At the ωB97M-V/C-PCM//B3LYP-D4 level, aqueous-phase scission of the aluminum–oxygen bond in Al(OH)2(H2O)-OAl(OH)2(H2O) (a molecular model for Al2O3) by the H2PO4⁻ ion (with 3 extra explicit water molecules and 1 M etchant, route where the new group first attaches to the metal) (remark: this method missed its lab check; the change with temperature is unreliable; the metal has fewer neighbors than in many solids, so may react far more easily than its film; the metal may hold too few waters; ωB97M-V's barriers on metals are below measured ones; forms with a further bridge, which can be much lower, were left out) shows a log₁₀(k_TST/s⁻¹) per bond (80 °C, [etchant] = 1 M) of 7.6 and a log₁₀(k_TST/s⁻¹) per bond (160 °C, [etchant] = 1 M) of 8.6.

According to r²SCAN on HSE06 geometries, the Mg-vacancy pair (Mg_Hf–Va_O) in ferroelectric orthorhombic HfO2 (charge -1, spin 1/2, on the O site with 3 Hf at a mean 2.10 Å, about C1 symmetry, nucleus: Hf with 6 O at 2.02 to 2.20 Å, with the most spin) (remark: the electron may be partly the host's own) has a net spin within the atom's Voronoi cell of 0.255 electrons.

At the DD-PBE0 on HSE06 geometries level, substitutional Co on the Ti site (Co_Ti) in rutile O2Ti (charge -1, spin 2, about D2h symmetry, nucleus: Co with 6 O at 1.97 to 2.01 Å, part of the defect and with the most spin) (remark: not checked against measurements; the ground state is unsure) shows a C_Q(⁵⁹Co) of 207 MHz.

At the RPBE//rev-vdW-DF2 level, SiH3N(CH3)2(ads) → N(CH3)2(ads) + SiH3(ads) on Si-terminated MoSi2(112) (tetragonal phase) precovered with 16.9×10¹⁴ Si atoms/cm² (1.24 nm² of surface per periodic cell) (remark: the layer has a lower arrangement that the search missed; the surface itself rearranges; the layer rearranges into a lower form than its reference) shows a TS energy vs. gas-phase reactant of 0.27 eV and a ΔE_a,app (covered − clean), with gas-phase reference states of 0.08 eV.